- dried amorphous SiO2, with strained, exposed Si and 1.4 free OH per nm², surface O atom (bonded to 2 Si, and to Al of the adsorbate; 1.9 Å below the adsorbate-free surface's top heavy atom) beside reacted AlMe3 (split into C2H6Al (on O) and CH3 (on Si)), coverage 0.69 per nm²: r²SCAN ΔSCF on r²SCAN+rVV10 geometries (remark: its lab check passed, but had no case like this; one small patch, and a learned potential made the glass; the surface is metastable, as it has a lower form; other products may be lower) oxygen 1s ionisation energy referred to the adsorbate-free surface's vacuum level after calibration against a single measured line 538.97 eV, O 1s chemical shift referenced to the substrate's own O 1s line 0.80 eV, O 1s core-level shift excluding final-state screening, relative to the same line of the substrate 1.29 eV, final-state relaxation term in BE(O 1s) − BE(substrate O 1s) -0.49 eV